First-principles data

When the (112̄0) face of RbPb₂AsBr₂ (space group P6̄m2, #187) (4.3 Å thin film) is calculated with HSEsol, the E_vac − E_VBM is 4.78 eV.
When the (112̄0) face of TaNbN₂ (space group P6̄m2, #187) (8.9 Å thin film) is calculated with PBE, the mean NN distance is 2.158 Å, the slab thickness d between the centres of the outermost atoms is 7.221 Å and the shortest interatomic distance d_min is 2.047 Å.
When high-temperature BaGeO₃ is calculated with PBEsol, the E_f is -2.33 eV/atom.
When a chlorine atom occupying an oxygen lattice site (Cl_{O}) (site 2 of 2) in GaAlO₃ (space group R3, #146) (1 of 24 replaced) is calculated with MACE-MPA-0 (machine-learned potential), the substitutional energy is 3.43 eV.
When the (100) face of HfVO₄ (space group Cmmm, #65) (6.5 Å thin film) is calculated with LDA, the E_vac − E_CBM is 5.99 eV.
When Co₂NiSi₆ (space group Immm, #71) is calculated with SevenNet-l3i5 (machine-learned potential), the volume per atom is 12.9 Å³ per atom.
We ran PBEsol on a gallium atom occupying a platinum lattice site (Ga_{Pt}) (site 1 of 2) in Mo₃Mn₃Pt₂ (space group P6̄m2, #187) (doped with 16.7% gallium) and found that its density of electronic states g(E) within roughly 0.4 eV on either side of the Fermi level is 0.876 states/eV per atom.
We ran optB88-vdW on PtS₂ (space group P3̄m1, #164) (remark: doubtful: it relaxed to a cell whose proportions differ from the given one's by over 8%) and found that its hole conductivity effective mass (directional harmonic mean) is 0.815 m_0.
Experiment gives Te (A8, P3121) a work function of 4.73 eV (thermionic). When the (001) face of Te (space group Pm3̄m, #221) (16.0 Å thin film) is calculated with PBE, the vacuum work function is 4.62 eV.
We ran PET-OMat-S (machine-learned potential) on the (100) face of Ti₂Mo₂CN (space group I4̄m2, #119) (4.2 Å thin film) and found that its E_surf is 1.81 J/m2.
When the (112̄0) face of YNbN₂S (space group P6̄m2, #187) (3.6 Å thin film) is calculated with PET-OMat-S (machine-learned potential), the E_surf is 0.72 J/m2.
We ran LDA on SnCSi6 (space group Pm) (remark: doubtful: the cell and its end members may not have kept one structure) and found that its enthalpy of mixing ΔH_mix from the P21/m end members SnSi₃ and CSi₃ is -224.3 meV atom⁻¹.
We ran PBE on the (100) surface of TiPtSi2 (space group Pmn21) (5.4 Å film) and found that its mean NN distance is 2.477 Å, its slab thickness d between the centres of the outermost atoms is 3.837 Å and its shortest interatomic distance d_min is 2.396 Å.
We ran rev-vdW-DF2 on Pt₃S₂Se₄ (space group C2/m, #12) and found that its average layer-to-layer distance is 5.076 Å.
When InCu₇O₄ (space group C2/m, #12) is calculated with PBEsol, the calculated width of the largest electronic gap close to E_F is 0.471 eV and the calculated energy gap between occupied and unoccupied states is 0.471 eV.
We ran PBEsol on a niobium atom occupying a tantalum lattice site (Nb_{Ta}) in ScTaC₂ (space group R3̄m, #166) (1 of 7 replaced) and found that its cell length a is 3.173 Å, its c is 15.78 Å, its avg. dopant–NN distance (6 neighbors) is 2.217 Å and its volume change per atom is 0.021 %.
When InAlSe3 (space group R3c) is calculated with PET-OMat-S+D3(BJ) (machine-learned potential), the E_f is -0.62 eV/atom.
We ran PBEsol on Si₂GeSn (space group Cm, #8) and found that its volume per atom is 19.0 Å³ per atom.
We ran SevenNet-l3i5 (machine-learned potential) on Sn2Ge2S5Se3 (space group Cm) and found that its compression modulus is 36 GPa.
We ran PBE on Nb2AsPO10 (space group P-4m2) (remark: doubtful) and found that its mean nearest-neighbour (NN) distance of arsenic for a coordination number of 4 is 1.688 Å.
We ran r2SCAN on an oxygen atom occupying a carbon lattice site (O_{C}) (next to 2 Hf and 4 Zr) in HfZr₄C₂N₃ (space group Cm, #8) (1 of 6 replaced) and found that its density of electronic states g(E) within roughly 0.4 eV on either side of the Fermi level is 0.253 states/eV per atom.
When a scandium atom occupying a tantalum lattice site (Sc_{Ta}) (site 3 of 3) in ZrTa₅C₆ (space group P3̄m1, #164) (doped with 6.67% scandium) is calculated with r2SCAN, the cell length a is 3.188 Å, the c is 15.63 Å, the avg. dopant–NN distance (6 neighbors) is 2.277 Å and the volume change per atom is 0.372 %.
We ran PBE on the (11-20) surface of TaNbCN (space group P3m1) (9.0 Å film) and found that its density of electronic states g(E) within roughly 0.2 eV on either side of the Fermi level is 0.595 states/eV per atom.
We ran PBE on SrCa3As2H2 (space group Fmmm) and found that its enthalpy of mixing ΔH_mix from the P4/mmm end members Sr₂AsH and Ca₂AsH is 15.71 meV atom⁻¹.